Simulation summary

Calculations on RbNaLi2Se2 (No. 99) with HSE12 yield a calculated smallest direct gap of 3.193 eV.
Calculations on TiWCAs (No. 187) with PET-OMat-S (machine-learned potential) yield a bulk modulus of 202 GPa.
With BLYP, we obtain for Pb2Ge2PAs3 (C2) a density of states within about 0.2 eV of the Fermi level of 0.102 states/eV per atom.
Calculations on Ba2AuO2F (R-3m) with optB86b-vdW yield a volume of 22.1 Å³ per atom.